Calculated properties

[HSE06 + Boltzmann transport with a constant relaxation time] Lu2Ni12P7 (P-6), r2SCAN structure (remark: the same calculation in r2SCAN missed its lab check on Hall coefficients for a constant mean free path; a component's sign depends on the scattering that is assumed; so anisotropic that a polycrystal's value can lie far from the mean): ordinary low-field Hall coefficient R_H for B ∥ a at 295 K (negative for electrons) = 1.82 ×10⁻¹⁰ m³/C, R_H (ordinary, B → 0, B ∥ c, T = 295 K, negative if electron-like) = -1.87 ×10⁻¹⁰ m³/C, directional mean of the ordinary Hall coefficient for ω_cτ ≪ 1 at 295 K (R_H < 0 for electrons) = 0.592 ×10⁻¹⁰ m³/C
[LAK + Boltzmann transport with a constant relaxation time] Ba-Al-Sn compound Ba5Al5Sn (P-6m2, No. 187), r2SCAN-relaxed structure (remark: the same calculation in r2SCAN missed its lab check on Hall coefficients for a constant mean free path): ordinary low-field Hall coefficient R_H for B ∥ a at 295 K (negative for electrons) = 9.66 ×10⁻¹⁰ m³/C, R_H (ordinary, B → 0, B ∥ c, T = 295 K, negative if electron-like) = -14.0 ×10⁻¹⁰ m³/C, directional mean of the ordinary Hall coefficient for ω_cτ ≪ 1 at 295 K (R_H < 0 for electrons) = 1.79 ×10⁻¹⁰ m³/C
[HSE06 + Boltzmann transport with a constant relaxation time] Hf-Ir-Sn compound HfIrSn (P-62m, No. 189), r2SCAN-relaxed structure (remark: the same calculation in r2SCAN missed its lab check on Hall coefficients for a constant mean free path; so anisotropic that a polycrystal's value can lie far from the mean; numerically unsure, as it hardly conducts in one direction): ordinary low-field Hall coefficient R_H for B ∥ a at 295 K (negative for electrons) = 10.4 ×10⁻¹⁰ m³/C, R_H (ordinary, B → 0, B ∥ c, T = 295 K, negative if electron-like) = 10.5 ×10⁻¹⁰ m³/C, directional mean of the ordinary Hall coefficient for ω_cτ ≪ 1 at 295 K (R_H < 0 for electrons) = 10.5 ×10⁻¹⁰ m³/C
[r²SCAN + Boltzmann transport with a constant relaxation time] potarite (HgPd), r2SCAN-relaxed structure (remark: this method missed its lab check on Hall coefficients for a constant mean free path): ordinary low-field Hall coefficient R_H for B ∥ a at 295 K (negative for electrons) = -0.653 ×10⁻¹⁰ m³/C, R_H (ordinary, B → 0, B ∥ c, T = 295 K, negative if electron-like) = 0.908 ×10⁻¹⁰ m³/C, directional mean of the ordinary Hall coefficient for ω_cτ ≪ 1 at 295 K (R_H < 0 for electrons) = -0.133 ×10⁻¹⁰ m³/C
[PBEsol + Boltzmann transport with a constant relaxation time] Li-Mg-Au-Sn compound LiMgAuSn (F-43m, No. 216), r2SCAN-relaxed structure (remark: the same calculation in r2SCAN missed its lab check on Hall coefficients for a constant mean free path; the lattice has imaginary phonons at 295 K in one or more functionals): 295 K ordinary Hall coeff. (low field, − for electrons, + for holes) = 7.23 ×10⁻¹⁰ m³/C
[LAK + Boltzmann transport with a constant relaxation time] Mn5Si3-type Zr5Si3, r2SCAN-relaxed structure (remark: the same calculation in r2SCAN missed its lab check on Hall coefficients for a constant mean free path; a component's sign depends on the scattering that is assumed): ordinary low-field Hall coefficient R_H for B ∥ a at 295 K (negative for electrons) = 0.345 ×10⁻¹⁰ m³/C, R_H (ordinary, B → 0, B ∥ c, T = 295 K, negative if electron-like) = 11.2 ×10⁻¹⁰ m³/C, directional mean of the ordinary Hall coefficient for ω_cτ ≪ 1 at 295 K (R_H < 0 for electrons) = 3.98 ×10⁻¹⁰ m³/C
[HSE06 + Boltzmann transport with a constant mean free path] La-Pd-Sn compound LaPdSn2 (Cmcm, No. 63), geometry optimized at the r²SCAN level, axis convention a < c < b (remark: the same calculation in r2SCAN missed its lab check; a component's sign depends on the scattering that is assumed; so anisotropic that a polycrystal's value can lie far from the mean): ordinary low-field Hall coefficient R_H for B ∥ a at 295 K (negative for electrons) = 8.39 ×10⁻¹⁰ m³/C, ordinary Hall coefficient R_0 at 295 K in a weak field parallel to b (negative for electron-like carriers) = 1.76 ×10⁻¹⁰ m³/C, R_H (ordinary, B → 0, B ∥ c, T = 295 K, negative if electron-like) = -0.163 ×10⁻¹⁰ m³/C, directional mean of the ordinary Hall coefficient for ω_cτ ≪ 1 at 295 K (R_H < 0 for electrons) = 3.33 ×10⁻¹⁰ m³/C
[PBEsol + Boltzmann transport with a constant relaxation time] LaAuAl3 (I4mm), r2SCAN structure (remark: the same calculation in r2SCAN missed its lab check on Hall coefficients for a constant mean free path): ordinary low-field Hall coefficient R_H for B ∥ a at 295 K (negative for electrons) = 1.34 ×10⁻¹⁰ m³/C, R_H (ordinary, B → 0, B ∥ c, T = 295 K, negative if electron-like) = 0.762 ×10⁻¹⁰ m³/C, directional mean of the ordinary Hall coefficient for ω_cτ ≪ 1 at 295 K (R_H < 0 for electrons) = 1.15 ×10⁻¹⁰ m³/C
[PBEsol + Boltzmann transport with electron-phonon scattering] D022-Ga3Ti (remark: the same calculation in r2SCAN missed its lab check on Hall coefficients for a constant mean free path): ordinary low-field Hall coefficient R_H for B ∥ a at 295 K (negative for electrons) = -0.189 ×10⁻¹⁰ m³/C, R_H (ordinary, B → 0, B ∥ c, T = 295 K, negative if electron-like) = 1.64 ×10⁻¹⁰ m³/C, directional mean of the ordinary Hall coefficient for ω_cτ ≪ 1 at 295 K (R_H < 0 for electrons) = 0.422 ×10⁻¹⁰ m³/C, Hall mobility μ_H limited by electron-phonon scattering (T = 295 K, from orientationally averaged quantities) = 3.7 cm2/V·s
[PBEsol + Boltzmann transport with a constant mean free path] Ba-Cd compound BaCd2 (Imma, No. 74), r2SCAN-relaxed structure, a < b < c (remark: the same calculation in r2SCAN missed its lab check; the mean Hall coefficient's sign depends on the scattering that is assumed): ordinary low-field Hall coefficient R_H for B ∥ a at 295 K (negative for electrons) = -2.74 ×10⁻¹⁰ m³/C, ordinary Hall coefficient R_0 at 295 K in a weak field parallel to b (negative for electron-like carriers) = 6.10 ×10⁻¹⁰ m³/C, R_H (ordinary, B → 0, B ∥ c, T = 295 K, negative if electron-like) = -11.5 ×10⁻¹⁰ m³/C, directional mean of the ordinary Hall coefficient for ω_cτ ≪ 1 at 295 K (R_H < 0 for electrons) = -2.71 ×10⁻¹⁰ m³/C
[r²SCAN with spin–orbit coupling + Boltzmann transport with a constant mean free path] Lu-Pd compound Lu3Pd4 (R-3, No. 148), r2SCAN-relaxed structure (remark: the same calculation in r2SCAN missed its lab check; the mean Hall coefficient's sign depends on the scattering that is assumed): ordinary low-field Hall coefficient R_H for B ∥ a at 295 K (negative for electrons) = 2.40 ×10⁻¹⁰ m³/C, R_H (ordinary, B → 0, B ∥ c, T = 295 K, negative if electron-like) = 0.630 ×10⁻¹⁰ m³/C, directional mean of the ordinary Hall coefficient for ω_cτ ≪ 1 at 295 K (R_H < 0 for electrons) = 1.81 ×10⁻¹⁰ m³/C
[LAK + Boltzmann transport with a constant mean free path] Lu-Pd-Sn compound LuPd2Sn (Fm-3m, No. 225), r2SCAN-relaxed structure (remark: the same calculation in r2SCAN missed its lab check): 295 K ordinary Hall coeff. (low field, − for electrons, + for holes) = 3.48 ×10⁻¹⁰ m³/C
[LAK + Boltzmann transport with a constant mean free path] Hf-Rh-In compound Hf5Rh2In4 (Pbam, No. 55), r2SCAN cell and atomic positions, with b > a > c (remark: the same calculation in r2SCAN missed its lab check; the mean Hall coefficient's sign depends on the scattering that is assumed; may not be converged; so anisotropic that a polycrystal's value can lie far from the mean): ordinary low-field Hall coefficient R_H for B ∥ a at 295 K (negative for electrons) = -4.57 ×10⁻¹⁰ m³/C, ordinary Hall coefficient R_0 at 295 K in a weak field parallel to b (negative for electron-like carriers) = -5.56 ×10⁻¹⁰ m³/C, R_H (ordinary, B → 0, B ∥ c, T = 295 K, negative if electron-like) = -5.26 ×10⁻¹⁰ m³/C, directional mean of the ordinary Hall coefficient for ω_cτ ≪ 1 at 295 K (R_H < 0 for electrons) = -5.13 ×10⁻¹⁰ m³/C
[HSE06 + Boltzmann transport with a constant relaxation time] Sc4BCl6 (Pbam, No. 55), r2SCAN cell and atomic positions, with b > a > c (remark: the same calculation in r2SCAN missed its lab check on Hall coefficients for a constant mean free path; so anisotropic that a polycrystal's value can lie far from the mean): ordinary low-field Hall coefficient R_H for B ∥ a at 295 K (negative for electrons) = -16.4 ×10⁻¹⁰ m³/C, ordinary Hall coefficient R_0 at 295 K in a weak field parallel to b (negative for electron-like carriers) = -16.6 ×10⁻¹⁰ m³/C, R_H (ordinary, B → 0, B ∥ c, T = 295 K, negative if electron-like) = -306 ×10⁻¹⁰ m³/C, directional mean of the ordinary Hall coefficient for ω_cτ ≪ 1 at 295 K (R_H < 0 for electrons) = -113 ×10⁻¹⁰ m³/C
[LAK + Boltzmann transport with a constant relaxation time] Nb-Ga compound Nb5Ga4 (P6_3/mcm, No. 193), r2SCAN-relaxed structure (remark: the same calculation in r2SCAN missed its lab check on Hall coefficients for a constant mean free path; the mean Hall coefficient's sign depends on the scattering that is assumed): ordinary low-field Hall coefficient R_H for B ∥ a at 295 K (negative for electrons) = 5.45 ×10⁻¹⁰ m³/C, R_H (ordinary, B → 0, B ∥ c, T = 295 K, negative if electron-like) = -12.8 ×10⁻¹⁰ m³/C, directional mean of the ordinary Hall coefficient for ω_cτ ≪ 1 at 295 K (R_H < 0 for electrons) = -0.647 ×10⁻¹⁰ m³/C
[r²SCAN with spin–orbit coupling + Boltzmann transport with a constant mean free path] zirconium palladium phosphide (Zr5Pd9P7) (Amm2, No. 38), geometry optimized at the r²SCAN level, axis convention a < c < b (remark: the same calculation in r2SCAN missed its lab check; a component's sign depends on the scattering that is assumed): ordinary low-field Hall coefficient R_H for B ∥ a at 295 K (negative for electrons) = 5.46 ×10⁻¹⁰ m³/C, ordinary Hall coefficient R_0 at 295 K in a weak field parallel to b (negative for electron-like carriers) = -1.43 ×10⁻¹⁰ m³/C, R_H (ordinary, B → 0, B ∥ c, T = 295 K, negative if electron-like) = 38.3 ×10⁻¹⁰ m³/C, directional mean of the ordinary Hall coefficient for ω_cτ ≪ 1 at 295 K (R_H < 0 for electrons) = 14.1 ×10⁻¹⁰ m³/C